Calculated properties

## a-(Al2O3)0.443(Y2O3)0.197(SiO2)0.361
r2SCAN+rVV10 results
remark: a learned potential made the glass; this method failed its lab check; its conductivities tend to be low
Allen-Feldman thermal conductivity (600 K): 1.18 W/(m K)

## a-(HfO2)0.47(SiO2)0.31(ZrO2)0.13(MgO)0.09
r2SCAN+rVV10 results
remark: a learned potential made the glass; this method failed its lab check; its conductivities tend to be low
Allen-Feldman thermal conductivity (600 K): 0.902 W/(m K)

## amorphous Al61Hf39 oxide
r2SCAN+rVV10 results
remark: a learned potential made the glass; this method failed its lab check; its conductivities tend to be low
Allen-Feldman thermal conductivity (600 K): 1.19 W/(m K)

## a-As29Te71 (at.%)
r2SCAN+rVV10 results
remark: a learned potential made the glass; this method failed its lab check; its conductivities tend to be low
Allen-Feldman thermal conductivity (100 K): 0.126 W/(m K)
Allen-Feldman thermal conductivity (150 K): 0.130 W/(m K)
Allen-Feldman thermal conductivity (200 K): 0.131 W/(m K)
Allen-Feldman thermal conductivity (250 K): 0.132 W/(m K)
Allen-Feldman thermal conductivity (400 K): 0.133 W/(m K)
Allen-Feldman thermal conductivity (500 K): 0.133 W/(m K)

## amorphous Si38Ge31Se31
r2SCAN+rVV10 results
remark: a learned potential made the glass; this method failed its lab check; its conductivities tend to be low
Allen-Feldman thermal conductivity (600 K): 0.270 W/(m K)

## amorphous Si58Al42 oxide
r2SCAN+rVV10 results
remark: a learned potential made the glass; this method failed its lab check; its conductivities tend to be low
Allen-Feldman thermal conductivity (100 K): 0.443 W/(m K)
Allen-Feldman thermal conductivity (150 K): 0.632 W/(m K)
Allen-Feldman thermal conductivity (200 K): 0.767 W/(m K)
Allen-Feldman thermal conductivity (250 K): 0.866 W/(m K)
Allen-Feldman thermal conductivity (400 K): 1.04 W/(m K)
Allen-Feldman thermal conductivity (500 K): 1.10 W/(m K)

## a-Ga17Se83 (at.%)
r2SCAN+rVV10 results
remark: a learned potential made the glass; this method failed its lab check; its conductivities tend to be low
Allen-Feldman thermal conductivity (100 K): 0.132 W/(m K)
Allen-Feldman thermal conductivity (150 K): 0.140 W/(m K)
Allen-Feldman thermal conductivity (200 K): 0.143 W/(m K)
Allen-Feldman thermal conductivity (250 K): 0.144 W/(m K)
Allen-Feldman thermal conductivity (400 K): 0.146 W/(m K)
Allen-Feldman thermal conductivity (500 K): 0.147 W/(m K)

## a-(TiO2)0.59(PbO)0.41
r2SCAN+rVV10 results
remark: a learned potential made the glass; this method failed its lab check; its conductivities tend to be low
Allen-Feldman thermal conductivity (100 K): 0.323 W/(m K)
Allen-Feldman thermal conductivity (150 K): 0.453 W/(m K)
Allen-Feldman thermal conductivity (200 K): 0.548 W/(m K)
Allen-Feldman thermal conductivity (250 K): 0.616 W/(m K)
Allen-Feldman thermal conductivity (400 K): 0.726 W/(m K)
Allen-Feldman thermal conductivity (500 K): 0.760 W/(m K)